{"compound": "Hf4Si4Te3S", "space_group": "I4mm, #107", "method": "DFT (PBEsol)", "volume [Å³ per atom]": 20.0}
{"compound": "AgMo5", "space_group": "C2/m, #12", "method": "PET-MAD-S 1.6 (machine-learned potential)", "remark": "without LO-TO splitting", "highest zone-center phonon [cm⁻¹]": 261}
{"compound": "Cs2GeF2Cl4", "space_group": "I4/mmm, #139", "system": "Al on the Ge site, site fraction 1/4", "method": "DFT (PBEsol)", "substitution energy [eV]": -1.51}
{"compound": "A15 PtCr3", "space_group": "Pm-3n, #223", "system": "Re on the Pt site, x_Re = 25%", "method": "PBEsol+DMFT", "largest lasting moment of a d shell in the paramagnet [μB]": 0.450, "largest instantaneous moment of a d shell [μB]": 2.076}
{"compound": "BeRbCl3", "space_group": "Cmc21, #36", "method": "r2SCAN meta-GGA", "hole mass (harmonic mean over directions) [m_e]": 1.983}
{"compound": "AuNa5Br3Cl", "space_group": "Cm, #8", "method": "r2SCAN meta-GGA", "hole mass (harmonic mean over directions) [m_e]": 1.355, "energy of mixing from Na5AuCl4 and Na5AuBr4 in the C2/m structure [meV/atom]": 2.675}
{"compound": "Y3C2", "system": "(11-20) film, about 7 Å thick", "method": "r2SCAN meta-GGA", "work function [eV]": 2.42}
{"compound": "(10-10)-oriented Mn3Ta2Si surface", "space_group": "P63/mmc, #194", "system": "slab thickness = 4.2 Å", "method": "DFT (PBEsol)", "work function [eV]": 4.41}
{"compound": "InAg2BaSe4", "space_group": "I-42m, #121", "system": "neutral Ba monovacancy, 32-atom cell, μi = μi(pure element)", "method": "HSE06 hybrid DFT", "remark": "doubtful: it includes the strain energy of another functional's geometry", "formation energy [eV]": 6.76}
{"compound": "LaInO3", "space_group": "P21/m", "method": "HSE06 hybrid DFT", "calculated band gap [eV]": 3.87}
{"compound": "Zn2Ni3La", "space_group": "P6/mmm, #191", "method": "DFT (PBEsol)", "density of states within about 0.4 eV of the Fermi level [states/eV per atom]": 0.522}
{"compound": "(11-20)-oriented AlRu4Ta3 surface", "space_group": "R-3m, #166", "system": "slab thickness = 4.4 Å", "method": "r2SCAN meta-GGA", "work function [eV]": 4.52}
{"compound": "CuC3NH4I", "system": "neutral N vacancy in a sheet, 40-atom cell", "method": "DFT-LDA", "work function [eV]": 4.88}
{"compound": "(001)-oriented Sn6Rh4La surface", "space_group": "I-42m, #121", "system": "slab thickness = 14.4 Å", "method": "r2SCAN meta-GGA", "mean distance to the nearest neighbour [Å]": 2.665, "distance between the film's outermost nuclei [Å]": 13.84, "shortest distance between two atoms [Å]": 2.556}
{"compound": "Pd4Au2Ag", "space_group": "P1", "system": "neutral Ag vacancy (next to 2 Ag, 2 Au and 8 Pd), 28-atom cell, from the pure elements", "method": "HSE06 hybrid DFT", "remark": "doubtful: it includes the strain energy of another functional's geometry", "formation energy [eV]": 1.56}
{"compound": "AlZnCu2Se4", "space_group": "I-42m, #121", "system": "neutral Se self-interstitial, periodic cell with 32 atoms", "method": "HSE06 hybrid DFT", "density of states within about 0.4 eV of the Fermi level [states/eV per atom]": 0.377}